DFT results

When Zr$_2$Pd$_4$ZnAl (P$\bar{3}$m1) is calculated with r²SCAN, the bulk modulus is 155 GPa.

When CaY$_5$Bi$_6$ (C2/m) is calculated with r2SCAN+rVV10, the bulk modulus is 56 GPa.

We ran r²SCAN on Ca$_3$Au$_7$Ge$_4$ (Imm2) and found that its bulk modulus is 89 GPa.

When PdPt$_2$Te$_6$ (P$\bar{3}$1m) is calculated with r2SCAN+rVV10, the bulk modulus is 58 GPa.

We ran r²SCAN on TiVMo (P3m1) and found that its bulk modulus is 170 GPa.

We ran r²SCAN on MgAl$_5$ (P1) and found that its bulk modulus is 75 GPa.

We ran r²SCAN on ScMg$_2$SnC (P4/mmm) and found that its bulk modulus is 85 GPa.

When CaSnS$_2$F (P4/nmm) is calculated with r2SCAN+rVV10, the bulk modulus is 57 GPa.